Simulation summary

compound & space group & case & functional & remark & calculated band-gap energy [eV] & experiment \\
\hline
(100)-oriented AsLaZr surface & P4/nmm & 10.4 Å film & LDA (VWN) & - & 0.0 & - \\
HfN$_{4}$Ti$_{7}$ & Imm2 & - & HSE06 & - & 0.0 & - \\
(001)-oriented Mn$_{2}$NiPt$_{6}$ surface & Fmmm & 11.6 Å film & HSE06 & not the ground state & 0.0 & - \\
BaSr2FeO5 & Immm & - & r2SCAN & - & 0.0 & - \\
In$_{4}$N$_{5}$Sc & I4/m & - & HSE06 & - & 1.6 & - \\
ScRuNiSi2 & I-4m2 & (100) surface, 7.7 Å film & PBEsol & - & 0.0 & - \\
(100)-oriented Cu$_{2}$MnS$_{4}$Si surface & I-42m & 5.3 Å film & HISS & - & 3.5 & - \\
CdMgSSe & Cm & - & r²SCAN-L & - & 2.0 & - \\
AuPd$_{3}$Sn & C2/c & - & PBEsol & - & 0.0 & - \\
(010)-oriented Ga$_{4}$Ir$_{2}$Sr$_{3}$ surface & C2/m & 8.9 Å film & HSE12s & - & 0.0 & - \\
(010)-oriented CsPdTe surface & C2/m & 6.9 Å film & PBEsol & - & 0.2 & - \\
Li & - & (0001) film, about 15 Å thick, with Mn for the outermost Li & TASK & - & 0.0 & - \\
(100)-oriented GeO$_{6}$ScTa surface & P4$_{2}$nm & 7.0 Å film & PBEsol & - & 2.7 & - \\
TaNi7As2 & I4/mmm & (100) surface, 5.5 Å film & HSE06 & - & 0.0 & - \\
LaRuSn$_{3}$ & I4mm & - & optPBE-vdW & - & 0.0 & LaRuSn3 (Pr3Rh4Sn13 type, Pm-3n): band gap 0 eV (a metal, no gap) \\
P$_{3}$SbTi & Pm & - & HSE06 & - & 0.0 & - \\
(110)-oriented AgCu$_{5}$ surface & P4/mmm & 5.6 Å film & HISS & - & 0.0 & - \\
Y2Pt2In3 & C2/m & (100) surface, 9.5 Å film & HSE06 & - & 0.0 & - \\
(11-20)-oriented AlFeMnMoV surface & R3m & 8.1 Å film & HSE06 & - & 0.0 & - \\
(001)-oriented MoSi$_{6}$Zr$_{2}$ surface & C222 & 13.4 Å film & HSE06 & - & 0.0 & - \\
CoFe & Pm-3m & (110) surface, 5.9 Å film & HSE12s & - & 0.0 & bulk CoFe (phase not stated): band gap 0 eV (metallic, no gap) \\
AuIn$_{2}$Pd & - & (110)-oriented film, about 12 Å thick, with Cu for the outermost In & PBEsol & - & 0.0 & - \\
AsSSi & P-1 & 2D form, 2 layers & HSE06+D3 & - & 2.2 & - \\
Mg2Rh3Ge2 & R-3m & (10-11) surface, 10.9 Å film & HSE06 & - & 0.0 & - \\